Calculated properties

compound, case, theory, remark, stable charge with the Fermi level at the VBM of GaN [e], stable charge with the Fermi level at the CBM of GaN [e]
near-interface V_Ga-H defect in an Al2O3/GaN(0001) stack, "interface 1 (Al2O3 on Ga-polar GaN(0001)), 3.4 Å into the GaN", DFT-HSE06, one site in one model; shallow levels aren't counted; the defect moves or rebonds away from this site; includes a wider rearrangement of the stack, 4, -2
V_N–F pair near the Si3N4/GaN heterointerface on the polar faces, "interface 2 (Si3N4 on N-polar GaN(000-1)), 6.0 Å into the GaN", TASK, one site in one model; shallow levels aren't counted, 2, 0.00